First-principles data

At the DFT (r2SCAN) level, CsRbMg4Hg4As6 [Fmmm] shows a ΔH_f of -0.46 eV per atom.

According to PET-MAD-S 1.6 (machine-learned potential), monoclinic Rb2WF4Cl2 [No. 12] has a ΔH_f of -2.42 eV per atom.

According to PET-MAD-S 1.6 (machine-learned potential), monoclinic Hf2Ta2Te3SSe4 [No. 8] (remark: doubtful: it includes the strain energy of another functional's geometry) has a ΔH_f of -1.03 eV per atom.

At the DFT (PBEsol) level, Ta5Al6 [Cmmm] shows a ΔH_f of -0.18 eV per atom.

At the MACE-MPA-0 (machine-learned potential) level, tetragonal Zr2PtGa2 [No. 127] shows a ΔH_f of -0.79 eV per atom.

According to DFT (PBEsol), monoclinic Sr4NiPd3In4 [No. 6] has a ΔH_f of -0.55 eV per atom.

At the SevenNet-l3i5 (machine-learned potential) level, orthorhombic ZrTa2C [No. 65] shows a ΔH_f of -0.37 eV per atom.

According to hybrid DFT (HSE06), tetragonal Mg5Sc4 [No. 139] (remark: doubtful: it includes the strain energy of another functional's geometry) has a ΔH_f of -0.04 eV per atom.

At the SevenNet-0 (machine-learned potential) level, Pd3Pt3NiSn [Amm2] shows a ΔH_f of -0.23 eV per atom.

At the GAM level, Ni3ZnO7 [R-3] shows a ΔH_f of -0.42 eV per atom.

At the DFT (LDA) level, cubic YNp3Sb4 [No. 221] (remark: doubtful: it includes the strain energy of another functional's geometry) shows a ΔH_f of -0.08 eV per atom.

At the DFT (LDA) level, rhombohedral Sr2IrGe [No. 160] (remark: doubtful: it includes the strain energy of another functional's geometry) shows a ΔH_f of -0.49 eV per atom.

At the rVV10 level, an atomically thin sheet of monoclinic LiZnCl3 [No. 12] (1-layer slab) shows a ΔH_f of -1.55 eV per atom.

According to SevenNet-0 (machine-learned potential), monoclinic Sr5CaSSe3Te2 [No. 8] has a ΔH_f of -1.93 eV per atom.

At the PET-MAD-S 1.6 (machine-learned potential) level, Cs2PaF7 [C2/c] shows a ΔH_f of -3.82 eV per atom.

At the DFT (LDA) level, orthorhombic Pd3Ag4 [No. 71] (remark: doubtful: it includes the strain energy of another functional's geometry) shows a ΔH_f of -0.01 eV per atom.